Simulation summary

According to PBE+D3(BJ), CuPt-ordered In₀.₅Ga₀.₅P (+1.5% biaxial strain in the (0001) plane) has a hole conductivity effective mass (directional harmonic mean) of 0.161 m_e, a ΔE vs. the undeformed cell of 4.765 meV/atom and a mean biaxial stress (tension positive) of 2.159 GPa. At the DFT (LDA) level, Al5 Ga1 P6 [No. 8] (-2.4% uniaxial strain along [010]) shows a hole conductivity effective mass (directional harmonic mean) of 0.306 m_e. According to DFT (PBE), Al2 Ga1 N4 Sc1 [No. 8] (remark: doubtful) has a hole conductivity effective mass (directional harmonic mean) of 2.223 m_e. At the DFT (PBE) level, Al1 Bi1 O3 [No. 160] shows a hole conductivity effective mass (directional harmonic mean) of 1.406 m_e. At the RPBE level, Au3 Rb3 Sb2 [No. 166] shows a hole conductivity effective mass (directional harmonic mean) of 0.522 m_e. At the mBJ level, Li2 O2 Zn1 [No. 14] (remark: doubtful) shows a hole conductivity effective mass (directional harmonic mean) of 1.944 m_e. At the DFT (PBE) level, alumotantite (AlTaO₄) (-1% biaxial strain in the (100) plane) (remark: doubtful: the k-points may have missed a band edge, or a crossing of bands) shows a hole conductivity effective mass (directional harmonic mean) of 1.512 m_e. According to DFT (PBEsol), Ba2 O6 Pb1 Zr1 [No. 123] (remark: doubtful) has a hole conductivity effective mass (directional harmonic mean) of 1.034 m_e.